compound  space group  system  functional  remark  formation energy [eV]
Mg4ZnO5  C2/m  neutral Zn_Mg center (site 2 of 2), 30-atom supercell, elemental reference states  DFT-r2SCAN  -  2.96
NbSi2C3  P3m1  neutral Si vacancy (site 1 of 2), 24-atom cell, from the pure elements  DFT-PBE  -  5.40
Ti2C (dititanium carbide)  Fd-3m  neutral O_i center, 24-atom host supercell, C-rich regime  MACE-MPA-0 (machine-learned potential)  -  -5.86
YRuBi  F-43m  neutral Va_Y center, 24-atom supercell, elemental reference states  DFT-PBE  -  2.86
YSc4N5  R-3m  neutral N_i center, 30-atom supercell, elemental reference states  PET-OMat-S (machine-learned potential)  -  3.01
GaAlP2  P-4m2  neutral Va_P center, 32-atom supercell, elemental reference states  PBEsol+D3(BJ)  doubtful: it includes the strain energy of another functional's geometry  4.10
In5As2Sb3  Cm  neutral Va_Sb center (site 1 of 3), 30-atom supercell, elemental reference states  DFT-PBE  doubtful  1.85
HfWO5  Pmma  neutral Hf_W center, 28-atom supercell, elemental reference states  DFT-PBE  doubtful: it includes the strain energy of another functional's geometry  0.26
LaPtSb  F-43m  neutral Va_La center, 24-atom supercell, elemental reference states  SevenNet-0 (machine-learned potential)  -  4.15
Si2CGe  R3m  neutral C_Ge center, 28-atom supercell, elemental reference states  DFT (LDA)  doubtful: it includes the strain energy of another functional's geometry  -0.35
Bi2Sb2S3Se3  Cm  neutral Sb_S center (site 2 of 3), 30-atom supercell, elemental reference states  PBE+D3(BJ)  -  1.08
MgB2TiO6  R-3  neutral B vacancy, 40-atom cell, from the pure elements  SevenNet-l3i5 (machine-learned potential)  -  9.86
MoWS4  P-6m2  neutral O interstitial, 24-atom cell, from the pure elements  PBE+D3(BJ)  -  1.72
RbKH2  R-3m  neutral H_i center, 28-atom supercell, elemental reference states  r²SCAN+D3(BJ)  doubtful: it includes the strain energy of another functional's geometry  1.22
HgZnSSe  P3m1  neutral Zn_Hg center (site 4 of 4), 48-atom supercell, elemental reference states  MACE-MPA-0 (machine-learned potential)  -  -1.30
SnGe7Si4  P3m1  neutral Si_Ge center (site 4 of 7), 48-atom supercell, elemental reference states  DFT-PBE  -  0.03
HAlSe2  Pnma  neutral H vacancy, 32-atom cell, from the pure elements  DFT-PBEsol  -  0.91
Ta5Ge3  Fmmm  neutral Va_Ta center (4-fold site), 32-atom host supercell, Ta-rich regime  WC  doubtful: it includes the strain energy of another functional's geometry  1.73
SnSi5C4Ge2  P3m1  neutral Si_Ge center (3-fold site), 36-atom supercell, elemental reference states  DFT-r2SCAN  doubtful: it includes the strain energy of another functional's geometry  -0.26
HfNbCN  R3m  neutral B interstitial, 28-atom cell, from the pure elements  DFT (LDA)  -  3.43
NaScZn4As4  P-1  neutral Va_Zn center (7-fold site), 30-atom supercell, elemental reference states  revPBE  doubtful: it includes the strain energy of another functional's geometry  0.96
Y6InAlN8  C2/m  neutral Li_i center, 32-atom supercell, elemental reference states  DFT-PBEsol  -  2.55
InGaSb2  Cm  neutral Va_In center (10-fold site), 32-atom supercell, elemental reference states  DFT-r2SCAN  doubtful: it includes the strain energy of another functional's geometry  0.46
Hf3TiN4  Pm-3m  neutral H_i center, 32-atom supercell, elemental reference states  DFT-PBEsol  doubtful: it includes the strain energy of another functional's geometry  1.50
rock-salt NbC  Fm-3m  neutral Nb vacancy, 54-atom cell, Nb-rich  optB88-vdW  doubtful: it includes the strain energy of another functional's geometry  4.05
Ta2TiMoS8  Pmm2  neutral Mo_Ta center (site 2 of 2), 24-atom supercell, elemental reference states  optB88-vdW  doubtful: it includes the strain energy of another functional's geometry  0.65
WSeTe  -  neutral Va_Se center in a sheet, 36-atom supercell, elemental reference states  DFT-PBEsol  -  3.16
As2Sb2Se3Te3  Cm  neutral Va_Te center (site 2 of 3), 30-atom supercell, elemental reference states  PBE+D3(BJ)  -  1.36
chalcopyrite ZnGeAs2  I-42d  neutral Ge vacancy, 32-atom cell, from the pure elements  DFT-PBE  -  2.93
Na4CaCS  P-6m2  neutral C_S center, 28-atom supercell, elemental reference states  DFT-PBEsol  -  7.80
Ge3Si7  R3m  neutral Va_Si center (site 4 of 7), 40-atom host supercell, Si-rich regime  DFT-PBE  doubtful: it includes the strain energy of another functional's geometry  2.82
HfTi2WSi8  Pm  neutral Va_Ti center (site 1 of 2), 24-atom supercell, elemental reference states  MACE-MPA-0 (machine-learned potential)  -  3.00